| Compound | Symmetry | Method | Remark | Bulk modulus K [GPa] |
|---|---|---|---|---|
| Hf2AlN | R-3m | DFT (PBEsol) | - | 158 |
| Pd5SnSe2 | I4/mmm | rVV10 | - | 60 |
| Ag5AuGe2 | Amm2 | PET-MAD-S 1.6 (machine-learned potential) | - | 97 |
| LiFeCl4 | I-4 | PET-OMat-S (machine-learned potential) | doubtful: it relaxed to a cell whose proportions differ from the given one's by over 8% | 4 |
| WNi3 | Pm-3n | EAM (force field) | - | 187 |
| SrCuO6I | P312 | SevenNet-l3i5 (machine-learned potential) | - | 82 |
| MgTi2C | R3m | DFT (PBEsol) | - | 101 |
| Al5As3PSb | Cm | DFT (PBEsol) | - | 70 |
| PdAu8Zn6 | R-3 | SevenNet-0 (machine-learned potential) | - | 91 |
| Ca4SnGeTe6 | C2/m | DFT (r2SCAN) | - | 42 |
| Al2InGaTeSeS2 | Pm | DFT (r2SCAN) | - | 34 |
| Li2TlMnBr6 | P-1 | DFT (PBEsol) | - | 15 |